First-principles data

Crystal; Space group; System; Functional; Result
Tl3Fe2Cl9; P63/mmc; -; r²SCAN+U+rVV10; calculated bandgap energy 2.20 eV
CdCl2-type MnCl₂; -; element: Mn; PBEsol+U+V (U and V by linear response); PBEsol+U+V max. site moment 4.52 μB
Bi₂GeO₅; #36; -; r²SCAN+rVV10; "density ρ 8.26 g/cc; energy relative to competing phases -1 meV/atom; E_coh 4.52 eV/atom"
Li₃GaP₂ (lithium gallium phosphide); #122; treated as non-magnetic; PBE; heat of formation -0.66 eV/atom
KSbO₃; #214; -; HSE06; calculated bandgap energy 4.46 eV
La4Mn2PdPtO12; P-1; -; r²SCAN+U; "density ρ 7.53 g/cc; energy relative to competing phases 52 meV/atom"
Ni-Bi compound Ni₉Bi; #139; u: 7.4, double counting: fixed, kelvin: 600; PBEsol+DMFT at 600 K with U = 7.4 eV and a fixed double counting, paramagnetic; "gap in the paramagnetic DMFT spectral function 0.0 eV; effective mass enhancement from dynamical mean-field theory 1.9; coefficient of the T-linear electronic heat capacity per formula unit in DMFT 137.6 mJ/(mol K²); largest dynamically screened local magnetic moment along a single axis in the paramagnetic phase (DMFT) 0.3 μB; maximum instantaneous local moment along a single axis (DMFT) 1.04 μB"
CaMg₃Zn₂P₄ (calcium magnesium zinc phosphide); #164; -; r2SCAN; heat of formation -0.83 eV/atom